rhombohedral SnSb₃ (R3̄m) was studied in GGA-PBEsol, where its bulk modulus B0 equals 40 GPa.